Simulation summary

Tetrakis(tert-butoxo)hafnium adsorbed on a full inhibitor layer of acetic acid (bound by AcOH + NH2* → C2H3O2* + NH3; 4.3 per nm²), less one molecule per cell, on a-Si₃N₄ slab terminated by NH₂ (4.3 nm⁻²) and NH (4.3 nm⁻²) (A = 1.16 nm², P = 10 Pa) was studied in transition-state theory on rev-vdW-DF2//r2SCAN+rVV10 (remark: not checked against measurements; crowded by its periodic images; one patch of a glass that a learned potential made; the slab has a lower form; with estimated vibrations), where its log10 θ_mol,eq (fractional, non-reactive) at 250 °C equals -11.4.
the gas-phase reaction of Mo(CO)₅ with CH₃OH giving the oxidative-addition product MoH(CH₃O)(CO)₅ was studied in ωB97X-D3(BJ), where its activation entropy ΔS‡ at 298 K and 1 bar for the singlet pathway from isolated reactants equals -151.3 J/(mol K) and its ZPE(TS) − ΣZPE(isolated reactants) for the singlet path equals -10.7 kJ mol⁻¹.
Pu2C3-type diyttrium tricarbide (r²SCAN geometry) was studied in HSE06 + Boltzmann transport with a constant mean free path (remark: not checked against measurements), where its orbital MR (B ⊥ I, Bλ = 100 T nm, three-axis average) equals 3.5 %, its orbital MR (B ⊥ I, Bλ = 1000 T nm, three-axis average) equals 130 %, its longitudinal Lorentz-force magnetoresistance Δρ/ρ0 (three-axis mean, B × mean free path = 100 T nm) equals 0.76 % and its longitudinal Lorentz-force magnetoresistance Δρ/ρ0 (three-axis mean, B × mean free path = 1000 T nm) equals 8.5 %.
Within ωB97X-D3(BJ), gaseous SiHFCl2⁺ (doublet, cation of: dichlorofluorosilane) is found to have a F–Si–H valence angle of 116 °.